Simulation summary

Calculations on CaZnGeO4 [No. 82] with r²SCAN yield a density of 4.37 g/cm³, an energy above competing phases of 86 meV/atom and a cohesive energy of 4.88 eV/atom.